With AM05, we obtain for Y3TiO [Pm-3m] a magnetic moment of 0.16 Bohr magnetons per atom.